Calculated properties

1. Mn1 Ni3 Si8 (Pm-3m), double counting: fixed, bands: r2scan, kelvin: 600: r2SCAN+DMFT at 600 K with a fixed double counting magnetic ions' share of the states at the poorer edge of the gap by DMFT, taken as 0 if there is no gap or a wide band sets it 0.00 %
2. Pd1 Sb4 V3 (Cmcm), double counting: fixed, kelvin: 600: PBEsol+DMFT at 600 K with a fixed double counting magnetic ions' share of the states at the poorer edge of the gap by DMFT, taken as 0 if there is no gap or a wide band sets it 0.00 %